Computed values

crystal & space group & system & functional & remark & net spin moment of the cell [μB] & largest spin moment on one atom [μB] \\
\hline
SrSeO3 & Pnma & Fe substituting for Se, 1 in 8 & DFT (r2SCAN) & - & 4 & 2.899 \\
ordered In$_{0.25}$Ga$_{0.75}$P$_{0.75}$Sb$_{0.25}$ & P3m1 & magnesium at the gallium position (MgGa) (next to 1 P and 3 Sb), 1 in 12 & hybrid DFT (HSE06) & doubtful & 0.000 & 0.000 \\
SrRhO$_6$At & P312 & neutral hydrogen interstitial (H$_\text{i}$), 27-atom cell & WC & - & 0.997 & 0.254 \\
MnHfF$_6$ & Fm$\bar{3}$m & neutral interstitial hafnium (Hf$_\text{i}$), 32-atom cell & TASK & - & 24.01 & 4.713 \\
InCuFe2Se4 & I-42m & Zn substituting for In, 1 in 4 & hybrid DFT (HSE06) & doubtful & 0.000 & 3.508 \\
galena (PbS) & - & iridium at the lead position (IrPb), 6.25% Ir & DFT-LDA & doubtful & 0.474 & 0.097 \\
ScBi$_2$S$_4$Br & C2/m & neutral sulfur antisite on the bismuth site (SBi), 48-atom cell & MS2 & - & 1 & 0.177 \\
FrTe & Pbam & Sb substituting for Te, 1 in 16 & DFT (PBEsol) & - & 1.006 & 0.234 \\